[r²SCAN] glassy InGaZnO4, O atom (bonded to 1 In, 2 Ga and 1 Zn; 3.41 Å from the defect) at interstitial H (charge -1; as a hydroxyl; nearest metals Zn at 2.5 Å, Zn at 2.5 Å, Ga at 2.7 Å, In at 2.9 Å and Ga at 3.0 Å) (remark: not checked against measurements; a learned potential made the glass; it may ionize in a larger cell; metals trap two of the electrons, and in HSE06 such forms are almost never as stable as charge +1; without the cell's charged background, about 0.2 eV higher per unit of positive charge; with the core hole its sign may differ): initial-state O 1s core-level binding energy shift relative to the O average in the defect-free film = 0.36 eV, initial-state contribution to the O 1s binding energy shift, referenced to the same atom with no defect present = 0.00 eV